Simulation summary

Task: estimate the r²SCAN result for the recoil ejection of Si(CH3) from the surface of Si(111), with one CH3 on each top Si atom (kick along the outward normal to the group Si(CH3) as a whole, which has 3 Si-Si bonds to the surface and whose Si lies 2.30 Å below the highest atom, 1.15 nm² cell at 0 K) (remark: Bader's method divides the host's own bonds unreliably).
Answer: Bader charge of the kicked Si (before the kick) 0.59 e and mean Bader charge of the Si bonded to it (before the kick) 0.04 e

Task: estimate the r²SCAN result for the recoil ejection of SiH from the surface of Si0.5Ge0.5(100)-(2×1), with one H on each dimer atom (kick along the outward normal to the group SiH as a whole, which has 3 Si-Ge bonds to the surface and whose Si lies 1.47 Å below the highest atom, 1.22 nm² cell at 0 K) (remark: Bader's method divides the host's own bonds unreliably).
Answer: Bader charge of the kicked Si (before the kick) 0.91 e and mean Bader charge of the Ge bonded to it (before the kick) -0.13 e